Relaxed structures from a DFT study of Cu(P(CH3)3)Cp adsorbed on Al-terminated θ-CuAl2(001) precovered with 21.9 Cu per nm²

They can include metastable forms and reference structures, such as a clean host or a free molecule. Learned potentials proposed many of the starting structures, and made any amorphous part.

A slab (Al80C8Cu71H14P), relaxed in rev-vdW-DF2 with the first 60 atoms held:
174
Lattice="13.5152 0 0 0 13.5152 0 0 0 27.5" pbc="T T F"
Al 2.275 0.068 6
Al 5.474 0.428 6
Al 13.447 2.275 6
Al 3.131 2.635 6
Al 7.681 2.771 6
Al 10.88 3.131 6
Al 5.338 4.978 6
Al 8.537 5.338 6
Al 13.087 5.474 6
Al 2.771 5.834 6
Al 10.744 7.681 6
Al 0.428 8.041 6
Al 4.978 8.177 6
Al 8.177 8.537 6
Al 2.635 10.384 6
Al 5.834 10.744 6
Al 10.384 10.88 6
Al 0.068 11.24 6
Al 8.041 13.087 6
Al 11.24 13.447 6
Cu 0 0 7.218
Cu 9.461 1.352 7.218
Cu 5.406 2.703 7.218
Cu 1.352 4.055 7.218
Cu 10.812 5.406 7.218
Cu 6.758 6.758 7.218
Cu 2.703 8.109 7.218
Cu 12.164 9.461 7.218
Cu 8.109 10.812 7.218
Cu 4.055 12.164 7.218
Al 3.987 0.924 8.435
Al 7.186 1.284 8.435
Al 11.736 1.419 8.435
Al 1.419 1.779 8.435
Al 9.393 3.627 8.435
Al 12.591 3.987 8.435
Al 3.627 4.122 8.435
Al 6.826 4.482 8.435
Al 1.284 6.33 8.435
Al 4.482 6.69 8.435
Al 9.033 6.826 8.435
Al 12.232 7.186 8.435
Al 6.69 9.033 8.435
Al 9.889 9.393 8.435
Al 0.924 9.529 8.435
Al 4.122 9.889 8.435
Al 12.096 11.736 8.435
Al 1.779 12.096 8.435
Al 6.33 12.232 8.435
Al 9.529 12.591 8.435
Cu 0 0 9.653
Cu 9.461 1.352 9.653
Cu 5.406 2.703 9.653
Cu 1.352 4.055 9.653
Cu 10.812 5.406 9.653
Cu 6.758 6.758 9.653
Cu 2.703 8.109 9.653
Cu 12.164 9.461 9.653
Cu 8.109 10.812 9.653
Cu 4.055 12.164 9.653
Al 11.222 13.392 10.628
Al 3.185 2.674 10.698
Al 2.804 5.83 10.691
Al 0.437 8.054 10.716
Al 4.961 8.135 10.697
Al 5.833 10.815 10.735
Al 2.23 13.509 10.704
Al 7.695 2.729 10.786
Al 5.526 4.942 10.814
Al 13.092 5.36 10.773
Al 8.6 5.494 10.849
Al 2.583 10.427 10.806
Al 5.467 0.469 10.857
Al 13.472 2.261 10.886
Al 10.84 3.167 10.895
Al 10.762 7.68 10.933
Al 10.357 10.804 10.921
Al 0.001 11.22 10.891
Al 8.023 13.052 10.875
Al 8.145 8.532 10.951
Cu 2.671 8.175 12.068
Cu 4.034 12.221 12.129
Cu 9.397 1.247 12.2
Cu 5.36 2.769 12.241
Cu 1.498 3.918 12.195
Cu 10.829 5.474 12.249
Cu 12.179 9.37 12.245
Cu 8.011 10.754 12.235
Cu 0.04 13.419 12.224
Cu 6.675 6.824 12.306
Cu 2.718 1.316 12.628
Cu 13.068 6.882 12.634
Cu 5.681 9.328 12.639
Cu 7.517 4.269 12.677
Cu 4.001 5.145 12.679
Al 11.744 1.528 12.931
Cu 10.982 12.592 12.866
Al 1.841 6.142 13.432
Al 3.347 10.139 13.481
Al 4.875 0.632 13.578
Al 7.414 1.897 13.597
Al 12.793 4.538 13.554
Al 0.792 8.83 13.629
Al 10.109 10.124 13.605
Al 2.001 12.655 13.645
Al 9.966 3.527 13.682
Al 8.77 6.221 13.681
Al 4.462 7.468 13.701
Al 12.989 11.283 13.738
Al 6.036 11.574 13.654
Al 8.574 12.762 13.73
Al 0.737 2.038 13.751
Al 7.59 8.775 13.949
Al 11.243 7.555 13.979
Al 3.385 3.233 14.058
Al 5.855 5.105 14.3
Cu 12.777 0.117 14.878
Cu 10.2 0.976 14.859
Cu 12.254 2.594 15.119
Cu 0.176 6.655 15.126
Cu 5.052 9.562 15.134
Cu 6.485 0.035 15.215
Cu 3.111 1.033 15.233
Cu 7.898 4.051 15.2
Cu 3.468 5.517 15.183
Cu 1.674 10.623 15.171
Cu 10.776 12.025 15.239
Cu 4.028 12.071 15.17
Cu 5.612 2.532 15.282
Cu 1.149 4.266 15.253
Cu 2.531 7.962 15.409
Cu 9.35 8.018 15.48
Cu 8.865 10.434 15.817
Cu 9.827 5.623 15.918
Cu 7.434 6.397 15.944
Cu 11.243 9.656 15.853
Cu 8.088 1.743 15.99
Cu 12.163 4.863 15.99
Cu 0.058 8.931 16.022
Cu 1.437 12.941 16.027
Cu 0.971 1.88 16.136
Cu 10.108 3.214 16.115
Cu 5.1 7.237 16.073
Cu 6.57 11.267 16.09
Cu 13.011 11.389 16.181
Cu 8.627 12.848 16.195
Cu 7.054 8.805 16.349
Cu 11.652 7.278 16.376
Cu 3.233 3.335 16.486
Cu 5.486 4.768 16.657
Cu 3.3 6.23 17.485
H 2.433 9.998 17.676
H 4.53 1.628 18.043
H 4.14 9.851 18.147
C 4.38 2.679 18.287
H 6.503 3.397 18.504
C 5.439 3.636 18.502
C 3.107 9.698 18.494
C 3.157 3.28 18.688
H 0.44 8.108 18.672
H 2.207 2.765 18.822
P 2.848 7.937 18.904
C 3.441 4.608 19.146
C 4.853 4.809 19.053
H 5.409 5.663 19.432
H 2.908 10.326 19.377
C 1.12 7.91 19.516
H 2.744 5.192 19.744
H 0.875 6.918 19.922
H 4.893 7.981 20.218
H 0.966 8.673 20.295
C 3.832 7.819 20.455
H 3.724 6.834 20.927
H 3.506 8.594 21.165

A slab (Al80C8Cu71H14P), relaxed in rev-vdW-DF2 with the first 60 atoms held:
174
Lattice="13.5152 0 0 0 13.5152 0 0 0 27.5" pbc="T T F"
Al 2.275 0.068 6
Al 5.474 0.428 6
Al 13.447 2.275 6
Al 3.131 2.635 6
Al 7.681 2.771 6
Al 10.88 3.131 6
Al 5.338 4.978 6
Al 8.537 5.338 6
Al 13.087 5.474 6
Al 2.771 5.834 6
Al 10.744 7.681 6
Al 0.428 8.041 6
Al 4.978 8.177 6
Al 8.177 8.537 6
Al 2.635 10.384 6
Al 5.834 10.744 6
Al 10.384 10.88 6
Al 0.068 11.24 6
Al 8.041 13.087 6
Al 11.24 13.447 6
Cu 0 0 7.218
Cu 9.461 1.352 7.218
Cu 5.406 2.703 7.218
Cu 1.352 4.055 7.218
Cu 10.812 5.406 7.218
Cu 6.758 6.758 7.218
Cu 2.703 8.109 7.218
Cu 12.164 9.461 7.218
Cu 8.109 10.812 7.218
Cu 4.055 12.164 7.218
Al 3.987 0.924 8.435
Al 7.186 1.284 8.435
Al 11.736 1.419 8.435
Al 1.419 1.779 8.435
Al 9.393 3.627 8.435
Al 12.591 3.987 8.435
Al 3.627 4.122 8.435
Al 6.826 4.482 8.435
Al 1.284 6.33 8.435
Al 4.482 6.69 8.435
Al 9.033 6.826 8.435
Al 12.232 7.186 8.435
Al 6.69 9.033 8.435
Al 9.889 9.393 8.435
Al 0.924 9.529 8.435
Al 4.122 9.889 8.435
Al 12.096 11.736 8.435
Al 1.779 12.096 8.435
Al 6.33 12.232 8.435
Al 9.529 12.591 8.435
Cu 0 0 9.653
Cu 9.461 1.352 9.653
Cu 5.406 2.703 9.653
Cu 1.352 4.055 9.653
Cu 10.812 5.406 9.653
Cu 6.758 6.758 9.653
Cu 2.703 8.109 9.653
Cu 12.164 9.461 9.653
Cu 8.109 10.812 9.653
Cu 4.055 12.164 9.653
Al 11.222 13.392 10.628
Al 3.185 2.674 10.698
Al 2.804 5.83 10.691
Al 0.437 8.054 10.716
Al 4.961 8.134 10.697
Al 5.832 10.815 10.734
Al 2.23 13.509 10.704
Al 7.694 2.73 10.787
Al 5.525 4.942 10.814
Al 13.092 5.36 10.773
Al 8.6 5.494 10.849
Al 2.582 10.427 10.806
Al 5.467 0.469 10.857
Al 13.471 2.261 10.886
Al 10.839 3.167 10.895
Al 10.762 7.68 10.933
Al 10.357 10.805 10.921
Al 0.001 11.22 10.89
Al 8.023 13.052 10.874
Al 8.145 8.532 10.951
Cu 2.671 8.176 12.067
Cu 4.034 12.22 12.129
Cu 9.396 1.248 12.2
Cu 5.359 2.77 12.241
Cu 1.497 3.918 12.195
Cu 10.828 5.474 12.249
Cu 12.179 9.37 12.245
Cu 8.01 10.754 12.235
Cu 0.04 13.419 12.224
Cu 6.674 6.824 12.306
Cu 2.716 1.318 12.628
Cu 13.066 6.883 12.634
Cu 5.679 9.329 12.64
Cu 7.515 4.269 12.678
Cu 4 5.146 12.679
Al 11.743 1.529 12.93
Cu 10.98 12.593 12.866
Al 1.839 6.142 13.431
Al 3.345 10.139 13.482
Al 4.873 0.633 13.578
Al 7.413 1.897 13.598
Al 12.792 4.538 13.553
Al 0.791 8.83 13.628
Al 10.108 10.124 13.605
Al 2.001 12.655 13.644
Al 9.964 3.528 13.682
Al 8.769 6.221 13.681
Al 4.46 7.468 13.701
Al 12.988 11.284 13.737
Al 6.035 11.575 13.654
Al 8.572 12.763 13.73
Al 0.735 2.038 13.751
Al 7.588 8.775 13.948
Al 11.242 7.556 13.98
Al 3.384 3.234 14.058
Al 5.853 5.105 14.301
Cu 12.773 0.117 14.879
Cu 10.197 0.977 14.859
Cu 12.251 2.595 15.118
Cu 0.174 6.655 15.126
Cu 5.05 9.563 15.135
Cu 6.483 0.035 15.215
Cu 3.109 1.034 15.233
Cu 7.896 4.051 15.2
Cu 3.465 5.52 15.183
Cu 1.671 10.624 15.17
Cu 10.773 12.025 15.239
Cu 4.027 12.072 15.169
Cu 5.61 2.533 15.283
Cu 1.146 4.266 15.251
Cu 2.529 7.964 15.41
Cu 9.348 8.018 15.48
Cu 8.862 10.434 15.816
Cu 9.824 5.623 15.919
Cu 7.431 6.398 15.944
Cu 11.24 9.657 15.854
Cu 8.086 1.744 15.991
Cu 12.161 4.864 15.99
Cu 0.055 8.932 16.02
Cu 1.434 12.942 16.025
Cu 0.968 1.88 16.136
Cu 10.106 3.214 16.115
Cu 5.097 7.238 16.074
Cu 6.567 11.268 16.091
Cu 13.008 11.39 16.18
Cu 8.625 12.849 16.195
Cu 7.052 8.806 16.349
Cu 11.649 7.279 16.376
Cu 3.228 3.337 16.486
Cu 5.479 4.77 16.658
Cu 3.289 6.245 17.482
H 2.398 10.011 17.677
H 4.504 1.638 18.055
H 4.109 9.875 18.136
C 4.358 2.692 18.293
H 6.484 3.4 18.51
C 5.421 3.644 18.506
C 3.08 9.715 18.489
C 3.137 3.3 18.691
H 0.425 8.108 18.679
H 2.184 2.791 18.825
P 2.834 7.952 18.902
C 3.427 4.628 19.146
C 4.84 4.821 19.054
H 5.401 5.675 19.43
H 2.882 10.341 19.374
C 1.109 7.916 19.521
H 2.733 5.215 19.744
H 0.871 6.924 19.93
H 4.885 8.011 20.205
H 0.953 8.68 20.298
C 3.826 7.842 20.448
H 3.727 6.856 20.921
H 3.498 8.616 21.158

A slab (Al80C8Cu71H14P), relaxed in rev-vdW-DF2 with the first 60 atoms held:
174
Lattice="13.5152 0 0 0 13.5152 0 0 0 27.5" pbc="T T F"
Al 2.275 0.068 6
Al 5.474 0.428 6
Al 13.447 2.275 6
Al 3.131 2.635 6
Al 7.681 2.771 6
Al 10.88 3.131 6
Al 5.338 4.978 6
Al 8.537 5.338 6
Al 13.087 5.474 6
Al 2.771 5.834 6
Al 10.744 7.681 6
Al 0.428 8.041 6
Al 4.978 8.177 6
Al 8.177 8.537 6
Al 2.635 10.384 6
Al 5.834 10.744 6
Al 10.384 10.88 6
Al 0.068 11.24 6
Al 8.041 13.087 6
Al 11.24 13.447 6
Cu 0 0 7.218
Cu 9.461 1.352 7.218
Cu 5.406 2.703 7.218
Cu 1.352 4.055 7.218
Cu 10.812 5.406 7.218
Cu 6.758 6.758 7.218
Cu 2.703 8.109 7.218
Cu 12.164 9.461 7.218
Cu 8.109 10.812 7.218
Cu 4.055 12.164 7.218
Al 3.987 0.924 8.435
Al 7.186 1.284 8.435
Al 11.736 1.419 8.435
Al 1.419 1.779 8.435
Al 9.393 3.627 8.435
Al 12.591 3.987 8.435
Al 3.627 4.122 8.435
Al 6.826 4.482 8.435
Al 1.284 6.33 8.435
Al 4.482 6.69 8.435
Al 9.033 6.826 8.435
Al 12.232 7.186 8.435
Al 6.69 9.033 8.435
Al 9.889 9.393 8.435
Al 0.924 9.529 8.435
Al 4.122 9.889 8.435
Al 12.096 11.736 8.435
Al 1.779 12.096 8.435
Al 6.33 12.232 8.435
Al 9.529 12.591 8.435
Cu 0 0 9.653
Cu 9.461 1.352 9.653
Cu 5.406 2.703 9.653
Cu 1.352 4.055 9.653
Cu 10.812 5.406 9.653
Cu 6.758 6.758 9.653
Cu 2.703 8.109 9.653
Cu 12.164 9.461 9.653
Cu 8.109 10.812 9.653
Cu 4.055 12.164 9.653
Al 11.23 13.407 10.631
Al 3.197 2.685 10.721
Al 2.794 5.821 10.683
Al 0.436 8.062 10.717
Al 4.95 8.1 10.725
Al 5.832 10.778 10.694
Al 2.243 13.501 10.71
Al 5.484 0.447 10.828
Al 7.693 2.708 10.833
Al 5.531 4.927 10.788
Al 13.091 5.364 10.778
Al 2.57 10.41 10.804
Al 13.479 2.25 10.915
Al 10.847 3.171 10.904
Al 8.587 5.478 10.859
Al 10.736 7.695 10.907
Al 8.124 8.524 10.95
Al 10.351 10.812 10.911
Al 13.508 11.237 10.902
Al 8.025 13.045 10.85
Cu 2.669 8.152 12.095
Cu 4.051 12.15 12.106
Cu 9.4 1.229 12.182
Cu 5.426 2.757 12.242
Cu 1.451 3.935 12.192
Cu 10.833 5.501 12.238
Cu 12.156 9.396 12.241
Cu 7.985 10.747 12.221
Cu 0.052 13.45 12.24
Cu 6.615 6.815 12.323
Cu 2.534 1.376 12.621
Cu 13.103 6.893 12.647
Cu 7.482 4.285 12.72
Cu 4.092 5.34 12.656
Cu 5.605 9.388 12.652
Cu 10.984 12.579 12.851
Al 11.722 1.526 12.967
Al 4.787 0.626 13.487
Al 1.873 6.137 13.486
Al 3.306 10.158 13.501
Al 12.8 4.569 13.567
Al 0.737 8.887 13.627
Al 10.082 10.138 13.596
Al 2.023 12.678 13.629
Al 10.001 3.592 13.697
Al 8.742 6.255 13.673
Al 6.022 11.59 13.667
Al 8.568 12.745 13.69
Al 7.561 1.923 13.752
Al 4.479 7.534 13.792
Al 12.985 11.341 13.761
Al 0.675 2.099 13.872
Al 3.361 3.36 13.881
Al 11.217 7.549 13.923
Al 7.535 8.791 13.914
Al 5.804 5.177 14.393
Cu 10.002 1.119 14.825
Cu 12.692 0.188 14.941
Cu 5.506 2.548 15.033
Cu 6.452 0.084 15.129
Cu 0.215 6.73 15.143
Cu 3.065 1.118 15.164
Cu 12.167 2.645 15.159
Cu 7.905 4.114 15.163
Cu 4.967 9.601 15.219
Cu 1.661 10.712 15.196
Cu 4.013 12.127 15.183
Cu 10.728 12.117 15.235
Cu 1.156 4.348 15.319
Cu 3.437 5.633 15.328
Cu 2.554 8.197 15.293
Cu 9.345 8.116 15.39
Cu 11.245 9.747 15.819
Cu 8.838 10.534 15.798
Cu 9.845 5.718 15.934
Cu 12.173 4.936 15.98
Cu 7.46 6.442 16.033
Cu 0.066 9.016 16.047
Cu 1.395 13.05 16.001
Cu 5.15 7.216 16.128
Cu 6.533 11.321 16.092
Cu 8.573 12.968 16.144
Cu 1.016 2 16.241
Cu 10.029 3.281 16.175
Cu 12.981 11.479 16.193
Cu 7.815 1.936 16.33
Cu 3.332 3.337 16.272
Cu 11.68 7.37 16.306
Cu 7.05 8.868 16.326
Cu 5.756 4.506 16.693
Cu 8.306 4.596 17.595
H 5.253 0.93 17.684
C 5.834 1.769 18.064
C 5.317 3.072 18.341
H 10.318 7.886 18.29
C 7.193 1.732 18.45
H 4.252 3.295 18.47
H 7.785 0.823 18.58
C 6.373 3.841 18.944
H 11.653 5.354 18.857
H 8.677 8.191 18.876
C 7.533 3.011 19.01
C 9.617 7.671 19.113
P 9.315 5.869 19.24
H 6.226 4.783 19.469
H 8.404 3.167 19.645
C 10.968 5.223 19.708
H 10.902 4.147 19.926
H 10.033 8.057 20.058
H 11.365 5.752 20.587
H 7.475 6.375 20.759
C 8.423 5.828 20.854
H 8.202 4.799 21.165
H 9.032 6.313 21.632

A slab (Al80C8Cu71H14P), relaxed in rev-vdW-DF2 with the first 60 atoms held:
174
Lattice="13.5152 0 0 0 13.5152 0 0 0 27.5" pbc="T T F"
Al 2.275 0.068 6
Al 5.474 0.428 6
Al 13.447 2.275 6
Al 3.131 2.635 6
Al 7.681 2.771 6
Al 10.88 3.131 6
Al 5.338 4.978 6
Al 8.537 5.338 6
Al 13.087 5.474 6
Al 2.771 5.834 6
Al 10.744 7.681 6
Al 0.428 8.041 6
Al 4.978 8.177 6
Al 8.177 8.537 6
Al 2.635 10.384 6
Al 5.834 10.744 6
Al 10.384 10.88 6
Al 0.068 11.24 6
Al 8.041 13.087 6
Al 11.24 13.447 6
Cu 0 0 7.218
Cu 9.461 1.352 7.218
Cu 5.406 2.703 7.218
Cu 1.352 4.055 7.218
Cu 10.812 5.406 7.218
Cu 6.758 6.758 7.218
Cu 2.703 8.109 7.218
Cu 12.164 9.461 7.218
Cu 8.109 10.812 7.218
Cu 4.055 12.164 7.218
Al 3.987 0.924 8.435
Al 7.186 1.284 8.435
Al 11.736 1.419 8.435
Al 1.419 1.779 8.435
Al 9.393 3.627 8.435
Al 12.591 3.987 8.435
Al 3.627 4.122 8.435
Al 6.826 4.482 8.435
Al 1.284 6.33 8.435
Al 4.482 6.69 8.435
Al 9.033 6.826 8.435
Al 12.232 7.186 8.435
Al 6.69 9.033 8.435
Al 9.889 9.393 8.435
Al 0.924 9.529 8.435
Al 4.122 9.889 8.435
Al 12.096 11.736 8.435
Al 1.779 12.096 8.435
Al 6.33 12.232 8.435
Al 9.529 12.591 8.435
Cu 0 0 9.653
Cu 9.461 1.352 9.653
Cu 5.406 2.703 9.653
Cu 1.352 4.055 9.653
Cu 10.812 5.406 9.653
Cu 6.758 6.758 9.653
Cu 2.703 8.109 9.653
Cu 12.164 9.461 9.653
Cu 8.109 10.812 9.653
Cu 4.055 12.164 9.653
Al 11.223 13.396 10.629
Al 3.184 2.675 10.689
Al 2.793 5.833 10.697
Al 0.438 8.05 10.714
Al 4.961 8.129 10.697
Al 5.833 10.806 10.726
Al 2.232 13.51 10.715
Al 7.693 2.726 10.783
Al 5.516 4.943 10.822
Al 13.091 5.35 10.777
Al 8.599 5.487 10.844
Al 2.581 10.422 10.807
Al 5.466 0.469 10.857
Al 13.479 2.26 10.895
Al 10.841 3.167 10.894
Al 10.765 7.676 10.931
Al 8.152 8.53 10.941
Al 10.354 10.81 10.916
Al 0.004 11.224 10.887
Al 8.019 13.051 10.871
Cu 2.68 8.167 12.078
Cu 4.04 12.203 12.122
Cu 9.396 1.242 12.195
Cu 1.507 3.915 12.207
Cu 10.825 5.471 12.25
Cu 12.161 9.383 12.236
Cu 8.004 10.75 12.228
Cu 0.035 13.427 12.224
Cu 5.347 2.773 12.251
Cu 6.683 6.819 12.3
Cu 2.702 1.357 12.63
Cu 13.048 6.883 12.623
Cu 5.658 9.334 12.64
Cu 7.524 4.259 12.674
Cu 3.97 5.144 12.69
Al 11.738 1.536 12.933
Cu 10.973 12.598 12.866
Al 1.832 6.147 13.457
Al 3.339 10.143 13.481
Al 4.852 0.617 13.569
Al 7.414 1.882 13.587
Al 12.794 4.543 13.559
Al 0.752 8.853 13.586
Al 10.1 10.13 13.601
Al 2.012 12.673 13.629
Al 9.956 3.529 13.686
Al 8.767 6.213 13.679
Al 4.505 7.444 13.712
Al 12.985 11.307 13.73
Al 6.026 11.559 13.664
Al 8.562 12.754 13.726
Al 0.724 2.041 13.77
Al 7.585 8.769 13.921
Al 11.232 7.564 13.98
Al 3.364 3.26 14.102
Al 5.821 5.053 14.282
Cu 10.174 0.984 14.849
Cu 12.744 0.131 14.89
Cu 12.239 2.604 15.126
Cu 0.148 6.67 15.112
Cu 1.648 10.649 15.147
Cu 6.473 0.021 15.204
Cu 3.104 1.048 15.237
Cu 5.6 2.497 15.246
Cu 7.878 4.044 15.198
Cu 2.554 8.094 15.228
Cu 5.006 9.548 15.156
Cu 10.748 12.031 15.236
Cu 4.013 12.073 15.184
Cu 1.13 4.285 15.29
Cu 3.418 5.554 15.273
Cu 9.327 8.015 15.473
Cu 8.831 10.435 15.8
Cu 9.8 5.626 15.93
Cu 7.4 6.389 15.916
Cu 11.208 9.666 15.864
Cu 8.065 1.74 15.991
Cu 12.139 4.874 15.991
Cu 0.023 8.951 15.979
Cu 1.41 12.962 16.005
Cu 10.087 3.215 16.118
Cu 5.058 7.217 16.111
Cu 6.534 11.259 16.1
Cu 0.966 1.903 16.151
Cu 12.98 11.406 16.172
Cu 8.603 12.846 16.198
Cu 7.03 8.794 16.318
Cu 11.63 7.288 16.377
Cu 3.229 3.357 16.532
Cu 5.541 4.695 16.64
Cu 3.574 5.995 17.7
H 2.782 9.761 17.691
H 4.925 1.64 17.87
C 4.614 2.617 18.241
H 1.315 9.006 18.361
H 6.593 3.611 18.616
C 5.505 3.692 18.582
H 5.368 9.064 18.641
C 2.353 9.294 18.59
H 2.452 2.296 18.731
C 3.303 2.973 18.665
P 3.33 7.817 19.039
C 3.377 4.262 19.289
C 4.731 4.685 19.264
H 2.355 10.025 19.415
C 4.929 8.578 19.525
H 2.557 4.729 19.831
H 5.156 5.538 19.789
H 5.634 7.814 19.88
H 4.774 9.328 20.316
H 1.574 7.019 20.532
C 2.6 7.387 20.674
H 3.19 6.599 21.162
H 2.576 8.272 21.327
